- (101)-oriented α-cristobalite SiO2 with a single-silanol surface concentration of 4.9 × 10¹⁴ cm⁻², Ga atom (bonded to O of the surface) of reacted GaMe (split into GaHO (with OH from the slab, with no bond to the surface) and CH3 (on Si)), 0.61 nm⁻² coverage: r²SCAN+rVV10 (remark: other products may be lower) interatomic distance of the Ga-O bond (adsorbate to substrate) 1.87 angstrom, vertical position with respect to the top non-H surface atom prior to adsorption 2.2 angstrom